Calculated properties

crystal  space group  case  method  surface energy [J/m2]
rhombohedral Ca₂NCl  No. 166  (112̄0) surface plane, 7.2 Å film  DFT (PBEsol)  0.99